{"compound": "α-cristobalite SiO2(101) slab bearing 4.9 single silanols (≡Si-OH) per square nanometer of surface", "system": "band of the Si-O stretch of OH bonded to Si (mixed with the bend of OH bonded to Si; one mode per cell) at the reacting site after the step Hf-O-H* + SiH3(NiPr2) → Hf-O-SiH3* + HNiPr2 (earlier: HfCl4 binds at O-H and loses Cl as HCl, then H2O replaces the grafted group's Cl with OH, releasing HCl (three times)), lateral cell size 1.6 nm²", "method": "rev-vdW-DF2", "remark": "the product may have lower forms", "mean internuclear distance r of the bonds taking part in the stretch [Å]": 1.629}
{"compound": "adsorbate-free Si(001)-(2x1)", "system": "band of the Ge-H stretch of GeH bonded to three Si (one mode per cell) at the reacting site after the step AsH3(g) → AsH2* + H* (at the two atoms of one dimer (bare Si and bare Ge)), lateral cell size 2.4 nm²", "method": "rev-vdW-DF2", "remark": "the product may have lower forms", "mean internuclear distance r of the bonds taking part in the stretch [Å]": 1.553}